Within r²SCAN, N3 Sc1 Sr1 Zr1 [Pmmn] is found to have a computed minimum vertical gap between the valence and conduction bands of 1.43 eV. Within r²SCAN, Au2 Ir1 O5 Pt2 [Pmn2$_{1}$] (spin-unpolarized) is found to have a crystallographic density D$_{x}$ of 13.99 g/cm³, a cohesive energy E$_{c}$ of 4.43 eV/atom and a density of states at the Fermi level of 0.291 per eV per atom.